Computed values

## hafnium metal (space group P6<sub>3</sub>/mmc, #194), gold diffusing by the vacancy mechanism, on Hf's site, paired with a vacancy of Hf
r2SCAN results
magnetic moment of Au (in the lowest state): 0.01 μB
relaxation volume (in the lowest state): -15.7 Å³
shortest Au-Hf distance (in the lowest state): 3.02 Å

## zirconium boride (space group P6/mmm, #191), gold hopping between interstitial positions
r2SCAN results
magnetic moment of Au (in the lowest state): 0 μB
relaxation volume (in the lowest state): 30.4 Å³
shortest Au-B distance (in the lowest state): 2.09 Å
shortest Au-Zr distance (in the lowest state): 2.68 Å